| Compound | Space group | System | Method | Result |
|---|---|---|---|---|
| Li3Ag3PAs | No. 156 | under 10 GPa | PBE | density of states within about 0.2 eV of the Fermi level 0.059 states/eV per atom |
| Nb-Mo compound NbMo2 | No. 139 | - | PBE | density of states within about 0.2 eV of the Fermi level 0.489 states/eV per atom; mean Fermi velocity 7.558 10⁵ m/s; shear modulus (Hill average) 97.85 GPa; Young's modulus (Hill average) 257.1 GPa; elastic constant C11 409.5 GPa; elastic constant C12 142.8 GPa |